First-principles data

| formula | symmetry | system | theory | remark | result |
|---|---|---|---|---|---|
| HfTi3Si4 | Pm | - | DFT-PBE | - | lattice constant a 5.079 Å; lattice constant b 3.681 Å; lattice constant c 6.646 Å; density 5.807 g/cm³; mean distance to the nearest neighbour 2.513 Å; β of the conventional cell 90.52 ° |
| CrTaN2 | P3m1, trigonal | - | DFT-PBE | - | formation energy -0.60 eV/atom |
| AlB3N4 | C2/m | at 4 GPa | GFN1-xTB (tight binding) | - | volume 9.4 Å³/atom |
| Ge2SbGaTe5 | P3m1 | - | DFT (LDA) | - | density of states within about 0.2 eV of the Fermi level 0.282 states/eV per atom |
| Ga4Al2NAs5 | P3m1 | - | GFN1-xTB (tight binding) | - | elastic constant C44 21.73 GPa; Poisson's ratio (Hill average) 0.329; Vickers hardness (empirical estimate) 3.775 GPa; longitudinal speed of sound in a polycrystal 4.574 km/s; transverse speed of sound in a polycrystal 2.312 km/s; elastic Debye temperature 278.2 K |
| yttrium oxytelluride | I4/mmm, tetragonal | (001) plane strained biaxially by +2% | revPBE | - | hole mass (harmonic mean over directions) 0.440 m_e |
| CaB2PtO6 | R-3 | +0.5% biaxial strain in the (10-10) plane | PW91 | doubtful | hole mass (harmonic mean over directions) 2.328 m_e |
| Fe2CaS4 | I41/amd, tetragonal | under 9 GPa pressure | HSEsol | - | largest spin moment on one atom 1.199 μB |
| La3YO6 | P3m1 | -3% uniaxial strain along [1-100], other dimensions held | DFT-PBE | doubtful | hole mass (harmonic mean over directions) 2.226 m_e |
| SnSSe | P63mc | +0.8% biaxial strain in the (0001) plane | PBE+D3(BJ) | - | lowest optical phonon at the zone centre (negative if imaginary) 27.21 cm⁻¹ |
| TlIn3SbBi3 | Amm2, orthorhombic | - | DFT-PBE | - | volume 30.9 Å³/atom |
| Cu4CdZnSi2Se8 | Pm, monoclinic | - | DFT-HSE06 | - | theoretical smallest direct gap 1.637 eV |
| PbSnCaCl6 | P312, trigonal | (0001) biaxial strain, ε∥ = +2.4%, ε⊥ = 0 | DFT-PBEsol | - | mean electron effective mass 0.66 m_e |
| beta-lithium antimonide | - | (111) plane strained biaxially by +1.2% | GLLB-SC | - | hole mass (harmonic mean over directions) 0.319 m_e |
| Pb2Ag5O6 | P-31m, trigonal | - | DFT (LDA) | - | density of states within about 0.4 eV of the Fermi level 0.120 states/eV per atom |
| Ga3N2Sb | P3m1, trigonal | - | DFT (LDA) | doubtful | density of states within about 0.2 eV of the Fermi level 0.222 states/eV per atom |